First-principles data

compound	space group	case	experiment	functional	remark	result
Pb2ScBiO6	P4/mmm	at 3 GPa	-	PBE	-	lattice parameter a 4.169 Å; unit-cell parameter c 8.287 Å; theoretical density 8.810 g/cm³; nearest-neighbor distance averaged over all atoms 2.210 Å; minimum first-shell distance around Bi 2.062 Å; maximum distance from Bi to its first-shell neighbors 2.085 Å
BiSbSeTe2	R3m	+1.5% biaxial strain in the (0001) plane	-	GW (G₀W₀@PBEsol)	doubtful: the gap is so narrow that the bands may be crossed or inverted	computed VBM–CBM gap 0.0 eV
ordered In0.5Ga0.5N	Cm	+3% uniaxial strain along [001]	-	PBEsol	-	lattice parameter a 5.784 Å; b lattice parameter 10.01 Å; unit-cell parameter c 5.592 Å; theoretical density 6.543 g/cm³; nearest-neighbor distance averaged over all atoms 2.006 Å; minimum first-shell distance around N 1.932 Å
BaCaVO4	I4mm	-	-	PET-OMat-S (machine-learned potential)	without LO-TO splitting	highest-frequency Γ mode without LO–TO splitting 602 cm^-1
LiPt2	Fd-3m	-	-	PET-OMAD-S (machine-learned potential)	without LO-TO splitting	highest-frequency Γ mode without LO–TO splitting 283 cm^-1
GaAlP2	P-4m2	-1.5% uniaxial strain along [100]	-	CHGNet 0.3.0 (machine-learned potential)	-	average volume per atom 21 Å³ per atom
ordered W0.5Mo0.5SeTe	P-6m2	+2.25% uniaxial strain along [1-100], other dimensions held	-	rVV10	doubtful	hole effective mass (harmonic mean over directions) 1.021 m0
BiTiO3	R3m	-	-	PBEsol	-	electronic density of states near the Fermi level (within about 0.2 eV) 0.567 states/eV per atom
HfSiO4	P-42_1m	-	-	PBE	-	hole effective mass (harmonic mean over directions) 2.224 m0
ordered Sb2Se2.5S0.5	-	isolated sheet, -0.8% uniaxial strain in its plane, at right angles to a shortest lattice vector	-	PBEsol	-	valence band maximum below the vacuum level 5.7 eV
BAlN2	P3m1	-	-	HSE06	-	computed direct band gap 6.240 eV
β-PtTi	-	-	-	PBE	-	electronic density of states near the Fermi level (within about 0.2 eV) 1.466 states/eV per atom; ⟨v_F⟩ 3.786 10⁵ m/s; C11 153.1 GPa; C12 199.9 GPa; C44 49.46 GPa
alpha-NiS	-	started as P63/mmc	formation enthalpy = -92.8 kJ/mol (NiAs type, 298 K)	PBE	-	ΔE_f -0.3 eV/atom
ordered CoGe0.5Si0.5	P2_1/c	-	-	WC	-	average volume per atom 12 Å³ per atom
Pt5Ni3	Cmm2	-	-	LDA	doubtful: it includes the strain energy of another functional's geometry	ΔE_f 0.0 eV/atom
ordered In0.5Ga0.25Al0.25N	P3m1	+1.6% biaxial strain in the (0001) plane	-	GFN1-xTB (tight binding)	-	average volume per atom 15 Å³ per atom